Simulation summary

HSEsol gives monoclinic potassium actinium chloride (K4Ac7Cl25) [No. 6] a calculated electronic band gap of 5.93 eV.

r2SCAN+U predicts that tetragonal Ni2O(PO4) [No. 141] has a highest magnetic moment on any atom of 1.47 Bohr magnetons, a magnetisation μ0M of 0.42 T and an absolute DOS spin polarization at EF of 100 %.

r2SCAN+U gives Cs2NaCeF6 [Fm-3m] a mass per unit volume of 4.62 g/cc and an energy relative to the most stable decomposition products of 3 meV atom⁻¹.

DFT (r2SCAN) gives hexagonal intermetallic LuScCd [No. 194] a calculated electronic band gap of 0.00 eV.